DFT results

Crystal & Symmetry & Method & Magnetic moment [μB per atom] \\
\hline
Ba$_{2}$Rh$_{9}$In$_{7}$ & P6/mmm, no. 191 & r2SCAN & 0.00 \\
Y$_{2}$ZnSnBi & P6$_{3}$/mmc, no. 194 & r2SCAN & 0.00 \\